r²SCAN predicts that LiAgSnF6 (space group R3) has a formation energy per atom of -2.5 eV/atom. GGA-PBE gives CsPdPS4 (space group I4/mcm) a formation energy per atom of -0.7 eV/atom. rev-vdW-DF2 predicts that LiB3O4F2 (space group P-4) has a formation energy per atom of -2.5 eV/atom. r²SCAN+rVV10 predicts that Cs2Au2Se3 (space group C2/c) has a formation energy per atom of -0.8 eV/atom. r²SCAN predicts that Li2Mn3O(BO3)2 (space group Cc) has a formation energy per atom of -2.2 eV/atom. r²SCAN+U predicts that K4Mn3O8 (space group Pn-3m) has a formation energy per atom of -1.7 eV/atom. GGA-PBE predicts that NaGaTe2 (space group I4/mcm) has a formation energy per atom of -0.6 eV/atom. r²SCAN+rVV10 gives RbCoGe2O6 (space group P-31m) a formation energy per atom of -1.7 eV/atom. GGA-PBE predicts that Bi2Te (space group P-3m1) has a formation energy per atom of -0.1 eV/atom. r²SCAN gives Rh6BeP4 (space group P-43m) a formation energy per atom of -0.7 eV/atom. r²SCAN gives HB3O5 (space group P21) a formation energy per atom of -2.2 eV/atom. r²SCAN predicts that ScMoF6 (space group P-6) has a formation energy per atom of -3.3 eV/atom. r²SCAN gives MnVO3 (space group R-3) a formation energy per atom of -2.4 eV/atom. r²SCAN gives MnTaN2 (space group Cmcm) a formation energy per atom of -0.9 eV/atom. r²SCAN gives kesterite copper cadmium germanium sulfide (space group I-4) a formation energy per atom of -0.5 eV/atom. r²SCAN predicts that Cs2PtAs2 (space group Cmcm) has a formation energy per atom of -0.7 eV/atom. r²SCAN predicts that KCoS2 (space group I-4m2) has a formation energy per atom of -0.8 eV/atom. r²SCAN gives MgZn2-type CeOs2 a formation energy per atom of -0.2 eV/atom. r²SCAN predicts that Y2MnCo3 (space group Pmna) has a formation energy per atom of -0.1 eV/atom. GGA-PBE predicts that ordered Cd0.2Zn0.8S (space group I-4) has a formation energy per atom of -0.8 eV/atom. r²SCAN+U gives BiFe2F3 (space group C2) a formation energy per atom of -1.4 eV/atom. r²SCAN+U gives TiTaO4 (space group Pc) a formation energy per atom of -3.2 eV/atom. r²SCAN+rVV10 predicts that LiAg2SbS3 (space group Cc) has a formation energy per atom of -0.5 eV/atom. r²SCAN gives GdPt5 (space group F-43m) a formation energy per atom of -0.7 eV/atom. r²SCAN+U gives Cs3CoO3(O2) (space group C2/m) a formation energy per atom of -1.2 eV/atom. Measurements on Sn (grey tin, Fd-3m) find a formation enthalpy of -2.09 kJ/mol, or -0.0217 eV/atom (298 K, relative to white tin). r²SCAN gives Sn (tin) (space group I4/mmm) a formation energy per atom of 0.1 eV/atom. r²SCAN gives CaRh6P4 (space group P-6m2) a formation energy per atom of -0.9 eV/atom. r²SCAN gives Li9BN4 (space group P2/m) a formation energy per atom of -0.6 eV/atom. r²SCAN+rVV10 gives Nb2O3I4 (space group P21/m) a formation energy per atom of -1.6 eV/atom. r²SCAN predicts that Sc5Ta4N7 (space group R-3m) (ISPIN = 1) has a formation energy per atom of -1.7 eV/atom. r²SCAN gives Pa2InGe2 (space group P4/mbm) (ISPIN = 1) a formation energy per atom of -0.3 eV/atom. HSEsol gives NaAgCl4 (space group I4/mcm) a formation energy per atom of -0.8 eV/atom.